DFT results

formula & symmetry & case & functional & remark & result \\
\hline
AlN & P6$_3$mc, hexagonal & ordered alloy with Sc on 1 of 8 Al sites, wurtzite structure, neutral Al7ScN8 cell of symmetry P3m1, in tension along [0001], other stresses relaxed & r2SCAN & - & lateral strain in the [2$\bar{1}$$\bar{1}$0] direction at 15% elongation -2.0 %; lateral strain in the [2$\bar{1}$$\bar{1}$0] direction at 15.6% elongation -2.0 %; lateral strain in the [2$\bar{1}$$\bar{1}$0] direction at 16% elongation -2.0 % \\
gaseous IrO2⁺ & - & singlet, cation of: iridium dioxide & PBE0-D3(BJ)//ωB97X-D3(BJ) & - & electronic energy difference (triplet minus singlet) 0.24 eV \\
surface-bound WBr4 on silicon-terminated tetragonal WSi2(112) & - & - & r2SCAN+rVV10//rev-vdW-DF2 & the same calculation in rev-vdW-DF2 missed its lab check; the surface itself rearranges & E$_{ad}$ (negative = bound) -3.07 eV; ΔE$_f$ (vs. W(s), HBr(g), H$_2$(g)) -3.46 eV \\
rearranged form of amorphous SiO2 with F & - & one impact of a neutral 25 eV Ar atom, incident along the normal, on a line that passes 0.81 Å from F at the top and 1.47 Å from Si 1.3 Å below the top, slab at 0 K, depths below the host's highest atom, negative above it & r2SCAN molecular dynamics & the total energy wasn't well conserved; one trajectory, not a mean; a learned potential made the glass & E$_{kin}$,slab(t = 564.2 fs) 3.96 eV \\
N on O's site in amorphous Ga2O3 & - & mean over sites, Fermi level at the conduction band minimum, against ½N2 and ½O2 & HISS & a learned potential made the glass; not checked against measurements, and a related check on crystals missed & E^f (q = +1) 6.96 eV; E^f (q = -1) 2.91 eV \\
CCHC on C-precovered Rh(111) (4.0 C/nm²) & - & 1.01 nm² cell & rev-vdW-DF2 & this method missed its lab check on clean surfaces; the layer rearranges into a higher form than its reference, and a lower one may exist & formation energy relative to CH$_4$(g) and H$_2$(g) 4.43 eV; change in adsorption energy relative to the clean surface (positive = weaker binding) 0.57 eV \\
a-HfO$_2$ (6.7 OH/nm²) & - & Cl atom (bonded to B, and to Hf of the surface) of intact adsorbed BCl3, coverage 0.84 per nm² & r2SCAN on r2SCAN+rVV10 geometries & one small patch, and a learned potential made the glass; a bond of the surface opens & Bader atomic charge q(Cl) in the electronic ground state -0.70 e; QTAIM charge of Cl in the presence of the core hole, including the hole's charge 0.02 e; gain in QTAIM electron population of the adsorbate due to the core hole (exaggerates the charge transfer) 0.16 \\
amorphous In-Ga-Zn-O (In:Ga:Zn = 1:3:6) & - & O atom (bonded to 1 Ga and 2 Zn at 1.80 to 1.96 Å), defect-free, quenched sample 1 & r2SCAN & such values missed their lab check; a learned potential made the glass & ¹⁷O QCC (C_Q) 4.50 MHz; quadrupole asymmetry parameter η 0.56 \\
hydroxylated wurtzite ZnO(0001) carrying 5.6 μ-OH per nm², after 5.5 HF per nm² were adsorbed & - & removal of one surface atom as ZnF2(g), 1.08 nm² cell & RPBE//r2SCAN+rVV10 & not checked against measurements; a rebuilt layer, which a real surface needn't reach; an upper bound; the polar slab has an unscreened field & removal energy of the most easily removed site found, with surface species providing any ligands 2.73 eV \\
wurtzite-structure AlN containing 8.33 at.% calcium and 8.33 at.% hafnium relative to total cations & - & stress-free, one quasi-random Al40Ca4Hf4N48 cell & LDA & not checked against measurements & unit-cell parameter a 3.185 angstrom; c lattice parameter 5.001 angstrom \\
hexagonal Si$_3$N$_4$ & P6$_3$/m, hexagonal & β-Si3N4-type structure & r2SCAN & - & a-axis lattice constant 7.603 angstrom; unit-cell parameter c 2.904 angstrom \\
gas-phase reaction TaF4(NEtMe) → TaHF4 + MeN=CHMe & - & - & PBE0-D3(BJ) & not checked against measurements; the saddle lies below the separated products & ΔH‡ (298 K), one step 169.3 kJ/mol; entropy change from reactants to transition state at 298 K and 1 bar, one step -13 J/(mol K) \\